VCr3Rh12 [P4/mmm, no. 123] by DFT (r2SCAN) → volume 14 Å³/atom